MnNa$_4$TeO$_6$ (#5)
functional: r²SCAN+U
size of the spin moment per manganese atom with spin-orbit interaction included: 4.26 Bohr magnetons

C$_4$H$_{11}$AuBIN$_2$ (#2)
functional: DFT-HSE06
calculated bandgap energy: 2.6 eV